1. ScRhCu2 in P4/mmm: DFT (r2SCAN) mean atomic volume 13.9 Å³ per atom
2. Lu2S in P4/nmm: DFT-PBEsol mean atomic volume 22.4 Å³ per atom